Computed values

crystal  case  theory  remark  log10(k/s⁻¹) from the adsorbed state at 250 °C
amorphous SiO₂ (4.1 OH per nm²) with Mo(NtBu)2(NMe2)2 chemisorbed at a surface O-H site as O-Mo(NtBu)2(NMe2)* after loss of one dimethylamine molecule  reaction Mo(NtBu)2(NMe2)* + H2 → MoH(NtBu)(NHtBu)(NMe2)*, 1.45 nm² slab cell, gas phase at 10 Pa  transition-state theory on ωB97M-V//r2SCAN+rVV10  not checked against measurements; one patch of a glass that a learned potential made; the slab has a lower form; with estimated vibrations  -5.8
β-Si₃N₄(0001) with mixed OH/NH termination (6.0 and 6.0 groups per nm², respectively)  reaction BuSH → SBu* + H* (by S-H scission, opening one of the surface's Si-N bonds; BuSH = butanethiol), 1.50 nm² slab cell, gas phase at 10 Pa  transition-state theory on rev-vdW-DF2//r2SCAN+rVV10  this method missed its lab check on sticking probabilities; a higher saddle may lie on the way; a lower path may exist; the slab has a lower form; with estimated vibrations  -10.9